tetragonal SrMg₄Y₃ [P4/mmm] was studied in PBEsol, where its D(E) averaged from about 0.4 eV below to about 0.4 eV above EF equals 1.020 states/eV per atom. Within PBEsol, gallium incorporated on the aluminum sublattice (site 2 of 2) in trigonal La₉Al₃N₂ [P-3m1] (1 out of 6) is found to have a D(E) averaged from about 0.4 eV below to about 0.4 eV above EF of 0.899 states/eV per atom. Iron incorporated on the chromium sublattice in cubic TaWCr₂ [Fm-3m] (1 out of 16) was studied in AM05, where its D(E) averaged from about 0.4 eV below to about 0.4 eV above EF equals 0.610 states/eV per atom. Within mBEEF, orthorhombic La₄NP₂Bi [Cmcm] is found to have a D(E) averaged from about 0.4 eV below to about 0.4 eV above EF of 0.164 states/eV per atom. tetragonal MgLa₅Sc₂ [I4mm] was studied in BEEF-vdW, where its D(E) averaged from about 0.4 eV below to about 0.4 eV above EF equals 1.395 states/eV per atom. 6R-TaS2 [R3m] was studied in LDA, where its D(E) averaged from about 0.4 eV below to about 0.4 eV above EF equals 0.535 states/eV per atom. Within r²SCAN, silver incorporated on the zinc sublattice (next to 3 In and 6 Sc) in trigonal ScZnIn [P31m] (1 out of 9) is found to have a D(E) averaged from about 0.4 eV below to about 0.4 eV above EF of 0.589 states/eV per atom. A neutral silver vacancy defect (next to 2 Ag, 4 Al and 6 Zn) in monoclinic Ag₃Zn₄Al₂ [C2/m] (36-site supercell) was studied in r²SCAN, where its D(E) averaged from about 0.4 eV below to about 0.4 eV above EF equals 0.307 states/eV per atom. Within PBEsol, hafnium incorporated on the ruthenium sublattice in modified-fluorite RuO₂ (1 out of 8) is found to have a D(E) averaged from about 0.4 eV below to about 0.4 eV above EF of 0.581 states/eV per atom. Within LDA, a neutral Se interstitial in La5PSe4 [I4/mmm] (30-atom cell) is found to have a D(E) averaged from about 0.4 eV below to about 0.4 eV above EF of 0.462 states/eV per atom. Neutral antisite iron on the hafnium sublattice in tetragonal HfFe₂Al [P4/mmm] (32-site supercell) was studied in PBEsol, where its D(E) averaged from about 0.4 eV below to about 0.4 eV above EF equals 0.976 states/eV per atom, its spin polarisation in the vicinity of the Fermi level equals -25.71 % and its highest spin moment of any atom equals 2.054 μB. tetragonal PdRhNi₂AsP [P4mm] was studied in r²SCAN, where its D(E) averaged from about 0.4 eV below to about 0.4 eV above EF equals 0.455 states/eV per atom, its isotropic shear modulus μ (Hill approximation) equals 37.28 GPa, its Hill Young's modulus EH equals 105.0 GPa, its C11 equals 214.9 GPa, its C12 equals 178.2 GPa and its C13 equals 152.1 GPa. Within r²SCAN, neutral antisite iridium on the tantalum sublattice in tetragonal ZrTa₂Ir₉ [P4/mmm] (24-site supercell) is found to have a D(E) averaged from about 0.4 eV below to about 0.4 eV above EF of 0.597 states/eV per atom. Boron incorporated on the selenium sublattice in rock-salt ScSe [Fm-3m] (1 out of 16) was studied in r²SCAN+SOC, where its D(E) averaged from about 0.4 eV below to about 0.4 eV above EF equals 0.584 states/eV per atom. Within r²SCAN, indium incorporated on the titanium sublattice in L12 TiIr₃ (1 out of 8) is found to have a D(E) averaged from about 0.4 eV below to about 0.4 eV above EF of 0.738 states/eV per atom. Within r²SCAN+SOC, zirconium incorporated on the hafnium sublattice in trigonal Hf₃Ti₃GeSi₂ [P31m] (1 out of 9) is found to have a D(E) averaged from about 0.4 eV below to about 0.4 eV above EF of 0.602 states/eV per atom. Within PBEsol, a neutral titanium vacancy defect in tetragonal TiNb₄C₄ [I4/m] (36-site supercell) is found to have a D(E) averaged from about 0.4 eV below to about 0.4 eV above EF of 0.345 states/eV per atom. Copper incorporated on the ruthenium sublattice in cubic RuNi₇ [Fm-3m] (1 out of 4) was studied in r²SCAN, where its D(E) averaged from about 0.4 eV below to about 0.4 eV above EF equals 1.053 states/eV per atom, its spin polarisation in the vicinity of the Fermi level equals -61.58 %, its total spin magnetic moment of the cell equals 25.73 μB and its highest spin moment of any atom equals 1.462 μB. Within WC, a neutral scandium vacancy defect (site 2 of 6) in triclinic MgSc₃N [P1] (30-site supercell) is found to have a D(E) averaged from about 0.4 eV below to about 0.4 eV above EF of 1.034 states/eV per atom. Within WC, orthorhombic LaNi₃Cu [Imma] is found to have a D(E) averaged from about 0.4 eV below to about 0.4 eV above EF of 0.916 states/eV per atom. Within rev-vdW-DF2, tetragonal LaYAgZn [P4mm] is found to have a D(E) averaged from about 0.4 eV below to about 0.4 eV above EF of 0.939 states/eV per atom. Br substituting for S in PtSbS [P213] (1 in 8) was studied in r²SCAN, where its D(E) averaged from about 0.4 eV below to about 0.4 eV above EF equals 0.372 states/eV per atom. Within r²SCAN, monoclinic Sc₃Pd₂Ge₄ [C2/m] is found to have a D(E) averaged from about 0.4 eV below to about 0.4 eV above EF of 0.370 states/eV per atom. Within HSE06, tetragonal Zr₂InAl [I4/mmm] is found to have a D(E) averaged from about 0.4 eV below to about 0.4 eV above EF of 0.511 states/eV per atom.